ordered Hg0.5Zn0.5S (P-4m2, tetragonal), native S interstitial (S(i)) / HSE06 / (2+/+) level relative to the valence band maximum: 0.09 eV / (2+/+) level's depth below the conduction band minimum: 1.44 eV / (+/0) level relative to the valence band maximum: 0.70 eV / (+/0) level's depth below the conduction band minimum: 0.84 eV
Bi2Ge3O9 (P6_3/m, hexagonal), H in an interstitial position (H(i)) / HSE06 / (+/-) level relative to the valence band maximum: 3.45 eV / (+/-) level's depth below the conduction band minimum: 1.08 eV
Mg2Cd3TeS4 (I-4m2), Cd vacancy, site 4e at 0 0 0.19 / HSE06 / (-/2-) level relative to the valence band maximum: 1.07 eV / (-/2-) level's depth below the conduction band minimum: 0.70 eV
P2S7 (P2_1/c, monoclinic), F substitutional on S (F(S)), 4e (0.45, 0.1, 0.62) / DD-RSH-CAM / (+/-) level relative to the valence band maximum: 2.24 eV / (+/-) level's depth below the conduction band minimum: 1.46 eV
hafnon (hafnium(IV) silicate), B-P pair (B(Si)–P(Si)) / PBE0 (remark: some electrons of B_Si–P_Si(-4) may be the host's own; B_Si–P_Si(-4) may not be converged) / (2-/4-) level relative to the valence band maximum: 7.04 eV
KTlO2 (R-3m, rhombohedral), Sn substitutional on Tl (Sn(Tl)) / HSE06 (remark: further charges may be stable) / (+/0) level relative to the valence band maximum: 2.05 eV / (+/0) level's depth below the conduction band minimum: 0.03 eV
MgGa2SiN4 (I-42m), Li on Mg's site / DD-RSH-CAM (remark: further charges may be stable) / (0/-) level relative to the valence band maximum: 1.43 eV / (0/-) level's depth below the conduction band minimum: 3.40 eV
MgZn2Te3 (Cc, monoclinic), F substitutional on Te (F(Te)), Wyckoff site 4a, x = 0.37, y = 0.41, z = 0.11 / HSE06 / (+/-) level relative to the valence band maximum: 1.64 eV / (+/-) level's depth below the conduction band minimum: 0.94 eV
MgHgZn2Se4 (I-42m, tetragonal), Se monovacancy (V(Se)) / HSE06 / (2+/0) level relative to the valence band maximum: 0.92 eV / (2+/0) level's depth below the conduction band minimum: 1.06 eV
sapphire (aluminum(III) oxide), Nb substitutional on Al (Nb(Al)) / DD-RSH-CAM / (-/2-) level relative to the valence band maximum: 9.47 eV / (-/2-) level's depth below the conduction band minimum: 0.58 eV
B1 calcium monoselenide, Eu substitutional on Ca (Eu(Ca)) / r2SCAN+rVV10 with HSE06 band edges / (+/0) level relative to the valence band maximum: 0.88 eV / (+/0) level's depth below the conduction band minimum: 2.08 eV
beta-Ga2O3 (C2/m), Li on Ga's site next to Zn on Ga's site / r2SCAN / (0/-) level relative to the valence band maximum: 0.56 eV / (-/2-) level relative to the valence band maximum: 1.05 eV / (2-/3-) level relative to the valence band maximum: 1.54 eV
La4Bi2S9 (Pnma, orthorhombic), Ho substitutional on La (Ho(La)), multiplicity 4, Wyckoff letter c, fractional position 0.05, 0.25, 0.24 / HSE06 (remark: 4f levels left out) / (2+/0) level relative to the valence band maximum: 0.37 eV / (2+/0) level's depth below the conduction band minimum: 1.33 eV
AgMgGaSe3 (Cm, monoclinic), Ag monovacancy (V(Ag)) / DD-RSH-CAM (remark: further charges may be stable) / (+/0) level relative to the valence band maximum: 0.20 eV / (+/0) level's depth below the conduction band minimum: 1.66 eV / (0/-) level relative to the valence band maximum: 0.37 eV / (0/-) level's depth below the conduction band minimum: 1.49 eV
ordered Ga0.5Al0.5P (P-4m2, tetragonal), Al monovacancy (V(Al)) / r2SCAN with HSE06 band edges (remark: further charges may be stable) / (3+/+) level relative to the valence band maximum: 0.63 eV / (3+/+) level's depth below the conduction band minimum: 1.65 eV / (2-/3-) level relative to the valence band maximum: 1.73 eV / (2-/3-) level's depth below the conduction band minimum: 0.56 eV
K3VO3S (P2_1/m, monoclinic), Mo substitutional on vanadium (Mo(V)) / DD-RSH-CAM (remark: further charges may be stable) / (+/0) level relative to the valence band maximum: 3.72 eV / (+/0) level's depth below the conduction band minimum: 2.69 eV